DFT results

Task: estimate the r²SCAN result for CsRb3K2F6 (space group C2/m).
Answer: electrons per atom (filled shells, Cs 5p) 5.9, band centre from the valence band top (filled shells, Cs 5p) -5.05 eV, electrons per atom (filled shells, Rb 4p) 6.0, band centre from the valence band top (filled shells, Rb 4p) -7.55 eV, electrons per atom (filled shells, K 3p) 6.0 and band centre from the valence band top (filled shells, K 3p) -10.12 eV